Simulation summary

crystal & space group & system & functional & remark & result \\
\hline
CsRbK2ZnSb2 & R3m & - & PBEsol & doubtful & mean electronic relative permittivity 5.270; long-wavelength refractive index (mean over directions) 2.296 \\
Cs₂Rb₂OBr₂ & I4/mmm & - & PBEsol & doubtful & mean electronic relative permittivity 2.907; long-wavelength refractive index (mean over directions) 1.705 \\
BeCdO₂ & I4̄2d & pressurized to 12 GPa & LDA & - & mean electronic relative permittivity 4.658; long-wavelength refractive index (mean over directions) 2.158; birefringence (extraordinary less ordinary index) 0.002 \\
RbK₂ScCl₆ & R3̄ & - & PBEsol & - & mean electronic relative permittivity 2.606; long-wavelength refractive index (mean over directions) 1.614; birefringence (extraordinary less ordinary index) 0.022 \\
PbB₂SnO₆ & R3̄ & - & AK13 & - & mean electronic relative permittivity 3.416; long-wavelength refractive index (mean over directions) 1.848; birefringence (extraordinary less ordinary index) -0.098 \\
KNaTa₂O₆ & Fm3̄m & - & PBEsol & - & mean electronic relative permittivity 5.407; long-wavelength refractive index (mean over directions) 2.325; birefringence (extraordinary less ordinary index) 0.000; lowest optical phonon at the zone centre (negative if imaginary) -29.71 cm⁻¹ \\
SrBiBS₄ & C2/m & - & r²SCAN+D3(BJ) & - & mean electronic relative permittivity 6.133; long-wavelength refractive index (mean over directions) 2.477 \\
MgZn₃STe₃ & Pmm2 & - & r²SCAN & - & mean electronic relative permittivity 6.618; long-wavelength refractive index (mean over directions) 2.573 \\
ordered Cd₀.₂₅Zn₀.₇₅O & R3̄m & - & HLE16 & - & mean electronic relative permittivity 4.292; long-wavelength refractive index (mean over directions) 2.072 \\
InAl2N3 & P3m1 & +0.75% biaxial strain in the (10-10) plane & PBEsol & doubtful & mean electronic relative permittivity 5.744; long-wavelength refractive index (mean over directions) 2.397 \\
KAgAl₂S₄ & I4̄2m & - & r²SCAN & - & mean electronic relative permittivity 4.394; long-wavelength refractive index (mean over directions) 2.096; birefringence (extraordinary less ordinary index) 0.087 \\
Na₂BeS₂ & Ibam & - & r²SCAN & - & mean electronic relative permittivity 3.709; long-wavelength refractive index (mean over directions) 1.926 \\
Sr4SnSi2GeO12 & P1 & - & r²SCAN & - & mean electronic relative permittivity 2.977; long-wavelength refractive index (mean over directions) 1.726 \\
P₂Se₅ & Fdd2 & - & PBEsol & - & mean electronic relative permittivity 5.462; long-wavelength refractive index (mean over directions) 2.337 \\
LuZnPO & R3̄m & -2.4% [11̄00] uniaxial strain & PBEsol & doubtful & mean electronic relative permittivity 8.872; long-wavelength refractive index (mean over directions) 2.978 \\
SrCa5O6 & C2/m & -1.5% biaxial strain in the (001) plane & r²SCAN+D4 & - & mean electronic relative permittivity 3.539; long-wavelength refractive index (mean over directions) 1.881 \\